* Pnma LaGaO3(001) on Fd-3m Si(110): r2SCAN+rVV10 with HSE06 band edges valence band offset of LaGaO3 with respect to Si -4.14 eV, conduction band offset of LaGaO3 with respect to Si 0.25 eV
* film of Fm-3m MgO(100) on Pnma Ca2Ge(100): r2SCAN+rVV10 interfacial work of separation 0.51 J/m2, minimum distance across the interface d_min 2.37 Å, interface dipole potential step ΔV -0.55 eV
* Nb3Pb on a 6H-SiC(000-1) substrate: r2SCAN interfacial energy per unit area (γ_int) 1.28 J/m2
* film of C2/c GdNbO4(110) on Pnna BiTaO4(100): r2SCAN+rVV10 interfacial work of separation 1.37 J/m2, minimum distance across the interface d_min 2.33 Å, interface dipole potential step ΔV -0.98 eV
* Cd on an AlAs(110) substrate: r2SCAN with HSE06 band edges (remark: this method failed a lab check: a barrier's change between two contacts on one III–V crystal; this method failed a lab check: a barrier's change between two nitrides or other such compounds on Si or Ge) n-type Schottky barrier height 1.15 eV, p-type Schottky barrier height 0.84 eV
* film of P-6m2 LiPd(10-10) on F-43m BeTe(110): r2SCAN+rVV10 (remark: this method failed a lab check: work of separation) interfacial work of separation 1.64 J/m2
* F-43m CdSe(110) on I41/amd ZrSiO4(100): r2SCAN+rVV10 with HSE06 band edges valence band offset of CdSe with respect to ZrSiO4 2.79 eV, conduction band offset of CdSe with respect to ZrSiO4 -2.31 eV
* CuPd(110) on YF3(010) (β-YF3 structure): r2SCAN+rVV10 (remark: this method failed a lab check: a work of adhesion's change between two substrates) interfacial work of separation 0.47 J/m2, work of adhesion (lesser of the work of separation and twice the metal surface energy) 0.47 J/m2, Young's contact angle 139 °